We ran r2SCAN on ZrTiCuAu (No. 99) and found that its ω$_{p}$ is 4.05 eV, its Fermi velocity v$_{F}$ (rms) is 4.34 ×10⁵ m/s, its resistivity–mean free path product (ρλ) is 13.6 ×10⁻¹⁶ Ω m², its smallest principal plasma frequency is 3.64 eV, its max. plasma freq. is 4.23 eV and its resistivity × MFP along the best axis is 12.4 ×10⁻¹⁶ Ω m².

We ran r2SCAN on Sc$_{8}$CO$_{3}$N$_{4}$ (No. 166) and found that its CIELAB lightness is 49, its color coordinate a* is -8, its CIELAB yellow-blue coordinate b* is -7 and its metric chroma C*$_{ab}$ is 10.

When Ta3MoMn8 (P3m1) is calculated with r2SCAN, the Mn–Mn nearest-neighbor distance is 2.40 angstrom, the nearest-neighbour Ta–Mn distance is 2.86 angstrom and the nearest-neighbour Ta–Mo distance is 2.87 angstrom.

We ran r2SCAN+rVV10 on Tl$_{4}$ThTe$_{4}$ (No. 12) and found that its energy separation between the two highest valence bands is 0.16 eV.

We ran r2SCAN+rVV10 on C$_{15}$H$_{6}$CuN$_{7}$S (No. 31) and found that its nearest-neighbour C–H distance is 1.08 angstrom, its nearest-neighbour C–N distance is 1.16 angstrom, its C–C nearest-neighbor distance is 1.38 angstrom, its nearest-neighbour C–S distance is 1.63 angstrom and its nearest-neighbour Cu–N distance is 1.90 angstrom.

When C$_{15}$H$_{10}$BF$_{2}$NO (No. 2) is calculated with r2SCAN+rVV10, the energy separation between the two highest valence bands is 0.20 eV.

When AgTiTe$_{3}$ (No. 11) is calculated with r2SCAN+rVV10, the E$_{form}$ is -0.44 eV atom⁻¹.

When ZnMn$_{11}$O$_{16}$ (No. 21) is calculated with r2SCAN+U, the mean Zn Bader volume is 10.9 Å^3, the mean Mn Bader volume is 9.1 Å^3 and the mean O Bader volume is 12.7 Å^3.

When La$_{8}$AsP$_{3}$Te$_{4}$ (No. 166) is calculated with r2SCAN+rVV10, the volume is 30.8 Å³ per atom.

When Tl$_{7}$SbH$_{12}$ (No. 6) is calculated with r2SCAN, the antimony electric field gradient (V$_{zz}$) is 4.65 ×10²¹ V/m², the η of the EFG at Sb is 0.44, the Sb NQCC (absolute value) is 61.0 MHz and the highest nuclear quadrupole resonance frequency of antimony is 17.7 MHz.

We ran r2SCAN on HfZr2TiN (P4/mmm) and found that its CIELAB lightness is 78, its color coordinate a* is 0.00, its CIELAB yellow-blue coordinate b* is 2 and its metric chroma C*$_{ab}$ is 2.

We ran r2SCAN + spin-orbit coupling on Cs$_{3}$Zr$_{2}$P$_{5}$S$_{18}$ (No. 9) and found that its magnitude of the valence-band spin splitting is 0.00 meV and its conduction-band spin splitting is 0.00 meV.

We ran r2SCAN on Ca$_{2}$RhP (No. 38) and found that its Ca 3d partial density of states at the Fermi level per eV per Ca atom is 0.15, its Rh 4d partial density of states at the Fermi level per eV per Rh atom is 0.35 and its P 3p partial density of states at the Fermi level per eV per P atom is 0.23.

When La$_{6}$CoRhIr$_{2}$ (No. 146) is calculated with r2SCAN, the bulk elastic modulus is 53 GPa.

We ran r2SCAN shifted to the HSE06 gap on BaEuCl$_{2}$F$_{2}$ (No. 99) and found that its n$_{∞}$ is 1.70, its electronic dielectric constant is 2.89, its n at 589 nm is 1.72, its long-wavelength Δn is 0.014, its refractive-index anisotropy at 589 nm is 0.016 and its Abbe's number is 40.

We ran r2SCAN+U on Ba2PuAmO6 (Immm) and found that its Pu-site μ$_{spin}$ magnitude (incl. SOC) is 3.33 μ_B, its Am-site μ$_{spin}$ magnitude (incl. SOC) is 4.40 μ_B and its net spin moment with SOC is 8.69 μB per formula unit.

We ran r2SCAN+rVV10 on Ca$_{2}$Ge$_{2}$Bi (No. 127) and found that its shear modulus G is 29.4 GPa, its Young's modulus is 74.5 GPa, its Poisson's ratio σ is 0.26, its density is 5.68 g/cm³, its bulk modulus of elasticity is 52.5 GPa and its universal anisotropy index A^U is 0.26.

When VRuP (Pnma) is calculated with r2SCAN, the volume is 13.2 Å³ per atom.

When Sc3MgNi4 (R-3m) is calculated with r2SCAN (remark: metallic, and in good metals electrons carry most of the heat), the B/G is 2.36, the longitudinal acoustic velocity is 5.67 km s⁻¹, the transverse sound velocity is 2.95 km s⁻¹, the mean sound speed is 3.30 km s⁻¹, the θ$_{D}$ is 397 K and the minimum lattice thermal conductivity is 1.1 W m⁻¹ K⁻¹.

When Zn2GaAl3 (P63/mmc) is calculated with r2SCAN, the ω$_{p}$ is 8.33 eV, the Fermi velocity v$_{F}$ (rms) is 11.9 ×10⁵ m/s, the resistivity–mean free path product (ρλ) is 9.19 ×10⁻¹⁶ Ω m², the smallest principal plasma frequency is 8.13 eV, the max. plasma freq. is 8.43 eV and the resistivity × MFP along the best axis is 8.59 ×10⁻¹⁶ Ω m².

We ran r2SCAN + spin-orbit coupling on InGaTiF$_{6}$ (No. 5) and found that its magnitude of the valence-band spin splitting is 0.00 meV and its conduction-band spin splitting is 5 meV.

We ran r2SCAN on Fe$_{14}$RuIr (No. 65) and found that its 3d orbital population per Fe atom (occupied states) is 6.7, its DOS-weighted average of E − E$_{F}$ over occupied Fe 3d states is -2.45 eV, its 4d orbital population per Ru atom (occupied states) is 7.5, its DOS-weighted average of E − E$_{F}$ over occupied Ru 4d states is -2.60 eV, its 5d orbital population per Ir atom (occupied states) is 8.1 and its DOS-weighted average of E − E$_{F}$ over occupied Ir 5d states is -3.41 eV.

We ran r2SCAN+rVV10 on C$_{19}$H$_{16}$BrP (No. 4) and found that its nearest-neighbour C–H distance is 1.08 angstrom, its C–C nearest-neighbor distance is 1.37 angstrom, its nearest-neighbour H–P distance is 1.42 angstrom and its nearest-neighbour C–Br distance is 1.92 angstrom.

When Ba$_{5}$Ga$_{4}$Se$_{10}$ (No. 42) is calculated with r2SCAN+rVV10, the mean Ba Bader volume is 27.0 Å^3, the mean Ga Bader volume is 15.1 Å^3 and the mean Se Bader volume is 34.2 Å^3.

When Y$_{2}$Mn$_{5}$B$_{4}$ (No. 69) is calculated with r2SCAN, the interband part of Im ε(ω) at a photon energy of 0.5 eV is 33, the interband part of Im ε(ω) at a photon energy of 0.75 eV is 30, the interband part of Im ε(ω) at a photon energy of 1 eV is 29, the interband part of Im ε(ω) at a photon energy of 1.25 eV is 25, the interband part of Im ε(ω) at a photon energy of 1.5 eV is 20 and the interband part of Im ε(ω) at a photon energy of 2 eV is 17.

When CrNi$_{9}$Ga$_{2}$ (No. 123) is calculated with r2SCAN, the maximum ρλ over the transport axes is 33.4 ×10⁻¹⁶ Ω m² and the spin polarization of the current is 1 %.

When CsCl4F (C2/m) is calculated with r2SCAN+rVV10 shifted to the HSE06 gap, the n$_{∞}$ is 1.74, the electronic dielectric constant is 3.03, the n at 589 nm is 1.80, the long-wavelength Δn is 0.725, the refractive-index anisotropy at 589 nm is 0.847 and the photon energy at which the direct absorption coefficient reaches 1 μm⁻¹ is 3.87 eV.

We ran r2SCAN+rVV10 shifted to the HSE06 gap on SrCd$_{3}$Br$_{8}$ (No. 166) and found that its n$_{∞}$ is 1.93, its electronic dielectric constant is 3.71, its n at 589 nm is 1.98, its long-wavelength Δn is 0.028, its refractive-index anisotropy at 589 nm is 0.029 and its Abbe's number is 26.

When CeZrTaN3 (P21/m) is calculated with r2SCAN, the free-carrier plasma energy without interband screening is 1.77 eV, the lowest bare plasma energy over all polarisations is 1.59 eV, the lowest-energy plasmon is 14.44 eV, the solar-weighted absorptance of an optically thick sample is 52 %, the daylight transmittance of a 10 nm film is 37 % and the energy width ΔE of the hyperbolic window is 0.00 eV.

When C$_{14}$H$_{13}$N$_{3}$O$_{7}$Zn (No. 2) is calculated with r2SCAN+rVV10, the mean N Bader volume is 10.9 Å^3, the mean H Bader volume is 5.2 Å^3, the mean Zn Bader volume is 9.6 Å^3, the mean C Bader volume is 9.2 Å^3 and the mean O Bader volume is 16.5 Å^3.

When AuCa2N (R3m) is calculated with r2SCAN + spin-orbit coupling, the magnitude of the valence-band spin splitting is 12 meV, the conduction-band spin splitting is 60 meV and the spin-splitting coefficient α for conduction electrons is 0.51 eV Å.

When YRu6As4 (P-6m2) is calculated with r2SCAN, the interband part of Im ε(ω) at a photon energy of 0.5 eV is 40, the interband part of Im ε(ω) at a photon energy of 0.75 eV is 40, the interband part of Im ε(ω) at a photon energy of 1 eV is 37, the interband part of Im ε(ω) at a photon energy of 1.25 eV is 30, the interband part of Im ε(ω) at a photon energy of 1.5 eV is 26 and the interband part of Im ε(ω) at a photon energy of 2 eV is 21.